DFT results

r2SCAN run on 4H-carborundum [P6_3mc], Mg–Si complex (Mg_Si–Si_C), 4H, q = 0, point group C3v finished: mean distance from Mg to 3 C neighbours (for the defect's Mg) = 2.021 Å, net spin moment = 0 μB